DFT results

WC run on CoNi3B2(110) in Fmm2, no. 42, film thickness 7.2 Å (remark: doubtful: it includes the strain energy of another functional's geometry) finished: γ_surf = 3.03 J/m²
r²SCAN+D3(BJ)-ATM run on Cs6InAs3 in P21/m finished: electron effective mass m* = 0.25 mₑ
CHGNet 0.3.0 (machine-learned potential) run on InN(10-10), film thickness 12.3 Å finished: γ_surf = 0.65 J/m²
rSCAN run on VAu4(110) in I4/m, no. 87, film thickness 4.6 Å (remark: doubtful: it includes the strain energy of another functional's geometry) finished: γ_surf = 1.06 J/m²